Calculated properties

V3Si (vanadium silicide) (space group P4_2/n, No. 86), (310) surface plane by r2SCAN meta-GGA => surface energy 2.5 J/m2
Ta2O5 (tantalum oxide) (space group Pmmn, No. 59), (110) surface plane by r2SCAN meta-GGA => surface energy 0.8 J/m2
TiPd2Cu intermetallic (space group I4/mmm, No. 139), (112) surface plane by r2SCAN meta-GGA => surface energy 1.9 J/m2
Ti4InN (titanium indium nitride) (space group Cmcm, No. 63), (110) surface plane by r2SCAN meta-GGA => surface energy 1.8 J/m2
(123) AgCuHgSnSe4 surface (space group I-4, No. 82) by r2SCAN meta-GGA => surface energy 0.4 J/m2
(21-31) rhombohedral BaTiO3 surface (space group R3m, No. 160) by r2SCAN meta-GGA => surface energy 1.2 J/m2
(010) Zr3CSb surface (space group Cmcm, No. 63) by r2SCAN meta-GGA => surface energy 1.4 J/m2
(102) ThFeAsN surface (space group P4/nmm, No. 129) by r2SCAN meta-GGA => surface energy 1.0 J/m2
AgMg2GaTe4 (silver magnesium gallium telluride) (space group I-4, No. 82), (110) surface plane by r2SCAN meta-GGA => surface energy 0.6 J/m2
TiAlSi (space group Cmcm), (131) surface by r2SCAN meta-GGA => surface energy 1.6 J/m2
(012) EuSbO4 surface (space group P2_1/c, No. 14) by r2SCAN+rVV10 => surface energy 1.4 J/m2
NaCuTiS3 (sodium copper titanium sulfide) (space group Pnma, No. 62), (210) surface plane by r2SCAN meta-GGA => surface energy 0.4 J/m2